First-principles data

r2SCAN+rVV10 run on trigonal Ba2HOBr [P3m1, #156], at a temperature of 300 K finished: median phonon mean free path for heat conduction = 26 nm, median group velocity vg of the heat carriers = 1.6 km s⁻¹, median τph (heat carriers) = 14 ps
r2SCAN + SOC run on monoclinic zinc hydrazinecarboxylate (ZnC2O4N4H6) [Pc, #7], conduction-band electrons finished: Seebeck coefficient S at T = 600 K and doping concentration 1e+18 cm⁻³ = -683 uV/K, Seebeck coefficient S at T = 600 K and doping concentration 1e+19 cm⁻³ = -485 uV/K, Seebeck coefficient S at T = 600 K and doping concentration 1e+20 cm⁻³ = -289 uV/K, Seebeck coefficient S at T = 600 K and doping concentration 1e+21 cm⁻³ = -113 uV/K
r2SCAN+rVV10 run on monoclinic In2S5 [Cc, #9], at a temperature of 300 K finished: 50% thermal conductivity accumulation frequency = 39 cm-1, 90% thermal conductivity accumulation frequency = 117 cm-1
r²SCAN run on monoclinic ordered Sr0.75Ca0.25SnO3 [Pm, #6] (remark: signs depend on the cell's orientation) finished: linear electrooptic coefficient r62 (ionic term) = 0.23 pm/V, linear electrooptic coefficient r11 (ionic term) = -0.14 pm/V, linear electrooptic coefficient r42 (ionic term) = 0.13 pm/V, linear electrooptic coefficient r21 (ionic term) = 0.13 pm/V, linear electrooptic coefficient r51 (ionic term) = 0.10 pm/V, linear electrooptic coefficient r13 (ionic term) = 0.09 pm/V
r2SCAN+rVV10 and PBEsol+U run on tetragonal MnAl2Te4 [I-42m, #121] finished: ν of the strongest IR band = 272 cm-1, absolute infrared intensity of the most intense band = 1120 km/mol, sum of infrared (IR) band intensities = 1794 km/mol, highest polar LO phonon frequency = 370 cm-1
HSE run on orthorhombic BaSrZr2O6 [Cmmm, #65] finished: electronic dielectric constant = 4.13, n = 2.03, birefringence = 0.009, below-gap reflectance = 0.116, electronic polarizability = 17.6 Å³ per formula unit
r²SCAN run on monoclinic ZnMnGa4S8 [C2, #5], at a temperature of 300 K finished: cubic anharmonicity of the forces at classical thermal amplitudes as a percentage of the harmonic term = 18, percentage of the inverse lifetime of heat-carrying phonons due to four-phonon collisions = 9, wave-like tunneling share of κL in percent = 1
r2SCAN+rVV10 and r2SCAN run on delta-gallium selenide finished: ν of the strongest IR band = 213 cm-1, absolute infrared intensity of the most intense band = 227 km/mol, sum of infrared (IR) band intensities = 280 km/mol, highest polar LO phonon frequency = 310 cm-1
HSE run on trigonal ZnSnWO6 [P-31c, #163] finished: electronic dielectric constant = 4.79, n = 2.19, birefringence = 0.082, below-gap reflectance = 0.139, electronic polarizability = 13.4 Å³ per formula unit
HSE06 + SOC run on Rb3ZnH5 [I4/mcm], holes finished: Seebeck coefficient S at T = 900 K and doping concentration 1e+18 cm⁻³ = 656 uV/K, Seebeck coefficient S at T = 900 K and doping concentration 1e+19 cm⁻³ = 458 uV/K, Seebeck coefficient S at T = 900 K and doping concentration 1e+20 cm⁻³ = 265 uV/K, Seebeck coefficient S at T = 900 K and doping concentration 1e+21 cm⁻³ = 97 uV/K
r²SCAN run on tetragonal Ca2OTe [P4/nmm, #129] finished: ν of the strongest IR band = 317 cm-1, absolute infrared intensity of the most intense band = 1199 km/mol, sum of infrared (IR) band intensities = 2467 km/mol, highest polar LO phonon frequency = 519 cm-1
r²SCAN run on monoclinic Sr2HfSnO6 [P2_1/c, #14], at a temperature of 300 K finished: lattice heat conductivity = 4.7 W/(m K), isotopically pure lattice thermal conductivity = 4.7 W/(m K), phonon thermal conductivity for a grain size of 100 nm = 3.4 W/(m K), phononic thermal diffusivity = 1.9 mm²/s, volumetric specific heat at constant volume = 2.50 MJ/(m³ K), anharmonic phonon linewidth as a percentage of phonon frequency (weighted by heat capacity) = 2.4
HSE06 + SOC run on triclinic LiLa2VO6 [P-1, #2], p-type transport finished: Seebeck coefficient S at T = 300 K and doping concentration 1e+18 cm⁻³ = 715 uV/K, Seebeck coefficient S at T = 300 K and doping concentration 1e+19 cm⁻³ = 517 uV/K, Seebeck coefficient S at T = 300 K and doping concentration 1e+20 cm⁻³ = 321 uV/K, Seebeck coefficient S at T = 300 K and doping concentration 1e+21 cm⁻³ = 143 uV/K
r2SCAN+U and HSE06 run on rhombohedral FeGaF6 [R-3, #148] finished: ν of the strongest IR band = 534 cm-1, absolute infrared intensity of the most intense band = 985 km/mol, sum of infrared (IR) band intensities = 2795 km/mol, highest polar LO phonon frequency = 669 cm-1
r²SCAN run on BaBiO2Cl [Cmcm], at 300 K finished: cubic anharmonicity of the forces at classical thermal amplitudes as a percentage of the harmonic term = 17, percentage of the inverse lifetime of heat-carrying phonons due to four-phonon collisions = 9, wave-like tunneling share of κL in percent = 4
r²SCAN run on CdAl4As4Se [R3m] finished: mean force-constant self-term for Cd = 98 N/m, mean force-constant self-term for Al = 160 N/m, mean force-constant self-term for As = 169 N/m, mean force-constant self-term for Se = 133 N/m
HSE06 + SOC run on tetragonal RbAgF3 [I4/mcm, #140], conduction-band electrons finished: Seebeck coefficient S at T = 600 K and doping concentration 1e+18 cm⁻³ = -10 uV/K, Seebeck coefficient S at T = 600 K and doping concentration 1e+19 cm⁻³ = -10 uV/K, Seebeck coefficient S at T = 600 K and doping concentration 1e+20 cm⁻³ = -10 uV/K, Seebeck coefficient S at T = 600 K and doping concentration 1e+21 cm⁻³ = -5 uV/K
r²SCAN run on tetragonal La2Hf2O5Se2 [I4/mmm, #139] finished: mean force-constant self-term for La = 166 N/m, mean force-constant self-term for Hf = 380 N/m, mean force-constant self-term for O = 183 N/m, mean force-constant self-term for Se = 108 N/m
r²SCAN run on Li(H2SeO3)(HSeO3) [Pc] finished: mean force-constant self-term for Li = 42 N/m, mean force-constant self-term for H = 188 N/m, mean force-constant self-term for Se = 561 N/m, mean force-constant self-term for O = 296 N/m
r2SCAN+rVV10 and r2SCAN run on monoclinic ordered MgSnAs0.5P1.5 [C2, #5] (remark: signs depend on the cell's orientation) finished: piezoelectric constant d14 = 2.1 pC/N, piezoelectric constant d16 = -3.1 pC/N, piezoelectric constant d21 = -1.1 pC/N, piezoelectric constant d22 = -0.7 pC/N, piezoelectric constant d23 = 1.8 pC/N, piezoelectric constant d25 = 1.5 pC/N
r²SCAN run on ilmenite-type zinc metasilicate finished: position of the strongest Raman peak = 348 cm-1, percentage contribution of the strongest mode to the total integrated Raman intensity = 20, Raman scattering efficiency of the most intense mode = 9.0 ×10⁻⁹ per cm per sr, spectrally integrated Raman efficiency (all bands) = 46 ×10⁻⁹ per cm per sr, average ion-clamped dielectric constant = 3.54
r2SCAN + SOC run on monoclinic yttrium oxyhydroxide, p-type transport finished: Seebeck coefficient S at T = 900 K and doping concentration 1e+18 cm⁻³ = 755 uV/K, Seebeck coefficient S at T = 900 K and doping concentration 1e+19 cm⁻³ = 557 uV/K, Seebeck coefficient S at T = 900 K and doping concentration 1e+20 cm⁻³ = 361 uV/K, Seebeck coefficient S at T = 900 K and doping concentration 1e+21 cm⁻³ = 182 uV/K
r²SCAN run on monoclinic AgScSi2O6 [C2/c, #15] finished: highest phonon frequency ω_max = 1114 cm-1, highest zone-centre LO frequency = 1114 cm-1, average phonon frequency ⟨ω⟩ = 451 cm-1, Debye temperature from the first moment of the phonon density of states = 865 K, largest phonon DOS gap = 122 cm-1, zero-point vibrational energy (ZPVE) = 83.9 meV per atom
r²SCAN run on Mg4B6O13 [I-43m] (remark: signs depend on the cell's orientation) finished: nonlinear optical coefficient d14 = 1.03 pm/V
HSE06 + SOC run on tolovkite (IrSbS), conduction-band electrons finished: peak thermoelectric power factor per relaxation time at 300 K = 21 ×10¹⁰ W/(m K² s), peak thermoelectric power factor per relaxation time at 600 K = 54 ×10¹⁰ W/(m K² s), peak thermoelectric power factor per relaxation time at 900 K = 74 ×10¹⁰ W/(m K² s)
HSE06 + SOC run on orthorhombic C6H12Cl2GeSe2 [Cmc2_1, #36], p-type transport finished: Seebeck coefficient S at T = 600 K and doping concentration 1e+18 cm⁻³ = 711 uV/K, Seebeck coefficient S at T = 600 K and doping concentration 1e+19 cm⁻³ = 512 uV/K, Seebeck coefficient S at T = 600 K and doping concentration 1e+20 cm⁻³ = 313 uV/K, Seebeck coefficient S at T = 600 K and doping concentration 1e+21 cm⁻³ = 104 uV/K
r²SCAN run on monoclinic barium metavanadate (BaV2O6) [P2_1/c, #14] finished: hole–LO-phonon Fröhlich coupling αh = 4.74, E_bind of the hole polaron = 244 meV, mean longitudinal optical phonon energy = 51 meV
r²SCAN run on CaNiAl9 [P63/mmc] finished: percentage lattice strain Δa/a at 1% volume dilatation = 0.38, Δc/c0 in percent at a ΔV/V0 of 1% = 0.23
r²SCAN run on hexagonal La3ZnAlS7 [P6_3, #173] finished: maximum thickness-shear-mode (TSM) coupling coefficient k² = 15.6 %, max. e31,f (clamped film) = 1.16 C m⁻², maximum energy harvesting figure of merit = 7.9 GPa
r2SCAN + SOC run on monoclinic indium metaphosphate (InP3O9) [Cc, #9], conduction-band electrons finished: Seebeck coefficient S at T = 600 K and doping concentration 1e+18 cm⁻³ = -516 uV/K, Seebeck coefficient S at T = 600 K and doping concentration 1e+19 cm⁻³ = -320 uV/K, Seebeck coefficient S at T = 600 K and doping concentration 1e+20 cm⁻³ = -141 uV/K
r²SCAN run on orthorhombic Ca3TaN3 [Cmcm, #63], at a temperature of 600 K finished: frequency at 50% cumulative lattice thermal conductivity for 100 nm grains = 76 cm-1, frequency at 90% cumulative lattice thermal conductivity for 100 nm grains = 279 cm-1
r²SCAN run on BaAlH5 [Pna21], at 300 K finished: 50% thermal conductivity accumulation frequency = 47 cm-1, 90% thermal conductivity accumulation frequency = 173 cm-1